We ran r²SCAN+rVV10 with HSE06 band edges on R-3m Sr3P2O8(0001) on R-3m Ba3P2O8(0001) and found that its valence offset (film less substrate) is -0.00121 eV and its conduction offset (film less substrate) is 0.475 eV.
When Bi2Se3(0001) on CsN3(101), lattice match 2 is calculated with r²SCAN+rVV10 with HSE06 band edges, the valence offset (film less substrate) is 0.421 eV and the conduction offset (film less substrate) is -4.76 eV.